orthorhombic Li₆Mg₂Sr (Immm, no. 71) | r2SCAN meta-GGA | density 1.263 g/cm³ | mean distance to the nearest neighbour 2.811 Å | lattice constant a 5.232 Å | lattice constant b 6.603 Å | lattice constant c 13.54 Å | mean distance from the Li site to its first shell of neighbours 2.976 Å
rhombohedral NiPt₃S₈ (R3̄m, no. 166) | DFT-LDA (remark: doubtful: it includes the strain energy of another functional's geometry) | energy of formation -0.5 eV per atom
triclinic MnNaO₅P (P1̄, no. 2), +1.5% shear strain between [001] and [010] | PBEsol+DMFT | largest lasting moment of a d shell in the paramagnet 2.884 μB | largest instantaneous moment of a d shell 3.083 μB
PtCo2PdNi4 (P-4m2) | SevenNet-l3i5 (machine-learned potential) | volume 12 Å³ per atom
tetragonal RuV₅ (P4/mmm, no. 123) | r2SCAN meta-GGA | density 7.445 g/cm³ | mean distance to the nearest neighbour 2.577 Å | lattice constant a 2.973 Å | lattice constant c 8.980 Å | mean distance from the V site to its first shell of neighbours 2.671 Å
Pt2Li (Fd-3m) | GGA-PBEsol | calculated band gap 0.0 eV
cubic Al₄Cu₄La₃ (I4̄3m, no. 217), on the lattice of La3Cu4Sn4 | r2SCAN meta-GGA | reflectance at 589 nm 61.75 % | refractive index at 589 nm 2.650 | extinction coefficient at 589 nm 3.794 | refractive index at 193 nm 0.967 | extinction coefficient at 193 nm 1.925
rhombohedral CdSSeZn (R3m, no. 160) | PET-OMat-S (machine-learned potential) | volume 25 Å³ per atom
trigonal I₆MgNaY (P312, no. 149), on the lattice of NaMgBiI6 | SevenNet-l3i5+D3(BJ) (machine-learned potential) | elastic constant C44 6.71 GPa | Poisson's ratio (Hill average) 0.328 | longitudinal speed of sound in a polycrystal 2.575 km/s | transverse speed of sound in a polycrystal 1.302 km/s | elastic Debye temperature 129.3 K
tetragonal SiTaV (P4/nmm, no. 129) | SevenNet-0 (machine-learned potential) | elastic constant C44 63.63 GPa | Poisson's ratio (Hill average) 0.424
trigonal CoFeMn₂Ni₂ (P3m1, no. 156), +3% shear strain between [11-20] and [1-100] | SevenNet-l3i5 (machine-learned potential) | energy relative to the unstrained cell 3.380 meV/atom | shear stress 3.122 GPa
La4IrSeS2 (P2/m), -2.4% uniaxial strain along [001] | r2SCAN meta-GGA | longest distance from La to its first shell of neighbours 3.085 Å | mean transverse strain 0.696 %